Simulation summary

[r2SCAN meta-GGA] ZrCuInAl (space group Pmmm, no. 47): density = 6.924 g/cm³, mean distance to the nearest neighbour = 2.884 Å, lattice constant a = 4.063 Å, lattice constant b = 4.094 Å, lattice constant c = 4.276 Å, mean distance from the Cu site to its 12 nearest neighbours = 2.931 Å
[r2SCAN+rVV10] HfMo2Se2Te4 (space group P-6m2, no. 187): density = 7.258 g/cm³, mean distance to the nearest neighbour = 2.708 Å, lattice constant a = 3.582 Å, lattice constant c = 21.38 Å, mean distance from the Hf site to its 6 nearest neighbours = 2.666 Å
[r2SCAN meta-GGA] In4N3P (space group Cm, no. 8): density = 6.197 g/cm³, mean distance to the nearest neighbour = 2.212 Å, lattice constant a = 12.29 Å, lattice constant b = 3.686 Å, lattice constant c = 6.400 Å, β of the conventional cell = 100.3 °
[r2SCAN meta-GGA] ScTiW4 (space group F-43m, no. 216): density = 12.92 g/cm³, mean distance to the nearest neighbour = 2.810 Å, lattice constant a = 7.523 Å, mean distance from the W site to its 6 nearest neighbours = 2.660 Å
[r2SCAN meta-GGA] HfAgIn (space group P63/mmc, no. 194): density = 11.08 g/cm³, mean distance to the nearest neighbour = 2.854 Å, lattice constant a = 4.745 Å, lattice constant c = 6.167 Å, mean distance from the Ag site to its 11 nearest neighbours = 3.022 Å
[r2SCAN meta-GGA] Pd5PtSn2 (space group I4/mmm, no. 139): density = 12.47 g/cm³, mean distance to the nearest neighbour = 2.825 Å, lattice constant a = 5.651 Å, lattice constant c = 8.047 Å, mean distance from Pt to its 12 nearest neighbours = 2.832 Å, mean distance from Pd to its 12 nearest neighbours = 2.832 Å
[r2SCAN meta-GGA] Sn6Se2TeS3 (space group C2, no. 5) (remark: doubtful: the cells may differ in a second way, such as a distortion that only some of them made, so their differences needn't come from the stated change): density = 5.508 g/cm³, mean distance to the nearest neighbour = 2.767 Å
[HSE06 hybrid DFT] RbAu3S2 (space group P-3m1): density = 6.672 g/cm³, mean distance to the nearest neighbour = 2.575 Å, lattice constant a = 6.263 Å, lattice constant c = 5.426 Å, mean distance from the Rb site to its 18 nearest neighbours = 4.038 Å
[r2SCAN meta-GGA] MgIn2S4 (space group I-4, no. 82): density = 3.549 g/cm³, mean distance to the nearest neighbour = 2.463 Å, lattice constant a = 5.654 Å, lattice constant c = 11.19 Å, mean distance from S to its 3 nearest neighbours = 2.470 Å; vs experimental value: MgIn2S4 (spinel, Fd-3m): density = 4.132 g/cm³ (X-ray density)
[r2SCAN meta-GGA] SrPb2S3 (space group P-3m1, no. 164): density = 6.107 g/cm³, mean distance to the nearest neighbour = 2.998 Å, lattice constant a = 4.247 Å, lattice constant c = 10.41 Å, mean distance from the S site to its 6 nearest neighbours = 3.004 Å
[GGA-PBEsol] K3H3Br2ClI3 (space group P1, no. 1): density = 2.617 g/cm³, mean distance to the nearest neighbour = 2.108 Å, lattice constant a = 6.697 Å, lattice constant b = 8.169 Å, lattice constant c = 8.722 Å, mean distance from Cl to its nearest neighbour = 1.384 Å
[r2SCAN+D3(BJ)] In4O4I3Br (space group Cm): density = 5.883 g/cm³, mean distance to the nearest neighbour = 2.437 Å, lattice constant a = 19.00 Å, lattice constant b = 3.991 Å, lattice constant c = 7.339 Å, β of the conventional cell = 93.77 °
[GGA-PBEsol] Ru2NiAl3 (space group P4/mmm, no. 123): density = 7.418 g/cm³, mean distance to the nearest neighbour = 2.539 Å, lattice constant a = 2.969 Å, lattice constant c = 8.682 Å, mean distance from the Ni site to its 8 nearest neighbours = 2.534 Å
[r2SCAN meta-GGA] ZrV4Hf (space group F-43m, no. 216): density = 8.054 g/cm³, mean distance to the nearest neighbour = 2.733 Å, lattice constant a = 7.309 Å, mean distance from the Hf site to its 16 nearest neighbours = 3.064 Å
[r2SCAN meta-GGA] Lu2SSeH2 (space group P-3m1, no. 164): density = 8.639 g/cm³, mean distance to the nearest neighbour = 2.367 Å, lattice constant a = 3.692 Å, lattice constant c = 7.540 Å, mean distance from the Lu site to its 3 nearest neighbours = 2.132 Å
[r2SCAN meta-GGA] Ge3Al5 (space group Cmmm, no. 65): density = 4.357 g/cm³, mean distance to the nearest neighbour = 2.750 Å, lattice constant a = 7.417 Å, lattice constant b = 8.702 Å, lattice constant c = 4.166 Å, mean distance from the Ge site to its 12 nearest neighbours = 2.906 Å
[r2SCAN meta-GGA] Sr2N2F (space group C2/c, no. 15): density = 4.139 g/cm³, mean distance to the nearest neighbour = 2.003 Å, lattice constant a = 13.46 Å, lattice constant b = 4.251 Å, lattice constant c = 6.549 Å, β of the conventional cell = 107.9 °
[r2SCAN meta-GGA] Ba2ZnSeO6 (space group Fm-3m, no. 225), +1.2% biaxial strain in the (001) plane: density = 6.698 g/cm³, mean distance to the nearest neighbour = 2.056 Å, shortest distance from Ba to its first shell of neighbours = 2.819 Å, longest distance from Ba to its first shell of neighbours = 2.855 Å, strain normal to the (001) plane = -1.694 %
[HSE06 hybrid DFT] LaAuO3 (space group Ama2): density = 8.445 g/cm³, mean distance to the nearest neighbour = 2.070 Å, lattice constant a = 5.675 Å, lattice constant b = 13.16 Å, lattice constant c = 4.041 Å, mean distance from the Au site to its 4 nearest neighbours = 1.983 Å
[r2SCAN meta-GGA] InTi2AlSb4 (space group R3m, no. 160): density = 5.232 g/cm³, mean distance to the nearest neighbour = 2.747 Å, lattice constant a = 4.575 Å, lattice constant c = 38.06 Å, mean distance from the Ti site to its 4 nearest neighbours = 2.798 Å
[HSE06 hybrid DFT] CdB2SiO6 (space group R-3, no. 148): density = 4.686 g/cm³, mean distance to the nearest neighbour = 1.509 Å, lattice constant a = 4.594 Å, lattice constant c = 15.01 Å, mean distance from the Cd site to its 6 nearest neighbours = 2.332 Å
[HSE06 hybrid DFT] BaIn2TeSe3 (space group C2, no. 5): density = 5.157 g/cm³, mean distance to the nearest neighbour = 2.753 Å, lattice constant a = 6.849 Å, lattice constant b = 11.72 Å, lattice constant c = 6.654 Å, β of the conventional cell = 118.1 °
[GGA-PBEsol] Ga3NSbAs (space group Cc, no. 9): density = 5.868 g/cm³, mean distance to the nearest neighbour = 2.163 Å, lattice constant a = 6.588 Å, lattice constant b = 11.59 Å, lattice constant c = 6.581 Å, β of the conventional cell = 108.9 °
[r2SCAN meta-GGA] Mo2BSi (space group P63/mmc, no. 194): density = 7.350 g/cm³, mean distance to the nearest neighbour = 2.287 Å, lattice constant a = 3.219 Å, lattice constant c = 11.62 Å, mean distance from the Si site to its 6 nearest neighbours = 2.531 Å
[r2SCAN meta-GGA] Hg3Mn3Se4Te2 (space group P3m1) (remark: not the ground state): density = 6.249 g/cm³, mean distance to the nearest neighbour = 2.610 Å, lattice constant a = 4.388 Å, lattice constant c = 21.32 Å, mean distance from the Hg site to its 4 nearest neighbours = 2.712 Å
[r2SCAN meta-GGA] CsRbLiSb (space group P21/m): density = 3.478 g/cm³, mean distance to the nearest neighbour = 3.242 Å, lattice constant a = 6.823 Å, lattice constant b = 6.571 Å, lattice constant c = 7.646 Å, β of the conventional cell = 104.8 °
[r2SCAN meta-GGA] FeRu3Al8 (space group Immm): density = 5.925 g/cm³, mean distance to the nearest neighbour = 2.545 Å, lattice constant a = 4.371 Å, lattice constant b = 8.437 Å, lattice constant c = 8.739 Å, mean distance from Ru to its 14 nearest neighbours = 2.762 Å
[r2SCAN meta-GGA] YLuO2H2 (space group P-4m2, no. 115): density = 6.997 g/cm³, mean distance to the nearest neighbour = 2.250 Å, lattice constant a = 3.683 Å, lattice constant c = 10.43 Å, mean distance from the Lu site to its 8 nearest neighbours = 2.241 Å
[HSE06 hybrid DFT] Ba2HgTe2F2 (space group P-4m2, no. 115): density = 6.391 g/cm³, mean distance to the nearest neighbour = 2.753 Å, lattice constant a = 4.518 Å, lattice constant c = 9.781 Å, mean distance from the Hg site to its 4 nearest neighbours = 2.856 Å
[r2SCAN meta-GGA] BiSb3In4O12 (space group Pm, no. 6): density = 7.515 g/cm³, mean distance to the nearest neighbour = 2.077 Å, lattice constant a = 5.494 Å, lattice constant b = 8.035 Å, lattice constant c = 6.135 Å, β of the conventional cell = 90.88 °
[r2SCAN meta-GGA] Zn3CdO4 (space group Pm-3m, no. 221): density = 7.223 g/cm³, mean distance to the nearest neighbour = 2.204 Å, lattice constant a = 4.408 Å, mean distance from Zn to its 6 nearest neighbours = 2.204 Å, mean distance from Cd to its 6 nearest neighbours = 2.204 Å
[r2SCAN meta-GGA] Ag2CuSbTe4 (space group I-42m): density = 6.042 g/cm³, mean distance to the nearest neighbour = 2.656 Å, lattice constant a = 6.225 Å, lattice constant c = 12.93 Å, mean distance from the Te site to its 4 nearest neighbours = 2.734 Å